compound, case, theory, remark, ΔE_seg(Ti) referenced to the slab centre (favourable if < 0) [eV per Ti]
free-standing (010) slab of polar orthorhombic (Pca21) ZrO₂ with 6 cation layers, "polar axis c, 2×1 cell, bare, doped with 1 Ti for Zr per 54 Å² cell, dopants in the second cation layer", PBEsol on r2SCAN+rVV10 geometries, the same calculation in r2SCAN+rVV10 missed its lab check, -0.344
vacuum-separated Hf₀.₅Zr₀.₅O₂ (111) slab containing 6 cation layers and constructed from the monoclinic structure (space group P21/c), "Hf and Zr in alternate planes, bare, doped with 1 Ti for Hf per 49 Å² cell, dopants in the outermost cation layer", r2SCAN+rVV10, this method missed its lab check, -0.352